Simulation summary

Within r2SCAN+rVV10, the reaction O-SiH(NMe2)2* + O3 → O-Si(NMe2)2(OOOH)* (oxidant's insertion; following O-H* + SiH(NMe2)3 → O-SiH(NMe2)2* + HNMe2; the grafted Si is bonded to one O of the surface) on α-cristobalite SiO2(101) with 4.9 single silanols per nm² (1.63 nm² cell) is found to have a length of the new Si-O bond in the product of 1.68 Å and a length of the new H-O bond in the product of 0.99 Å.

Within r2SCAN+rVV10, the reaction O-H* + SiMe2(tBu)(NMe2) → O-SiMe2(tBu)* + HNMe2 (SiMe2(tBu)(NMe2) = (tert-butyl)(dimethylamino)dimethylsilane) on amorphous Al2O3 with 7.2 OH per nm² (1.11 nm² cell) (remark: one patch of a glass that a learned potential made; the slab has a lower form) is found to have a length of the new Si-O bond in the product of 1.70 Å.

Within r2SCAN+rVV10, the etch step (*Si)(*SiH)2SiH + H2O(g) → (*SiH)2SiH(OH) + *SiH (H2O breaking the Si-Si back bond) on slab of Si(110) whose top-layer atoms are each capped with one H (simulation cell of 1.25 nm²) is found to have a length of the new Si-O bond in the product of 1.66 Å and a length of the new Si-H bond in the product of 1.49 Å.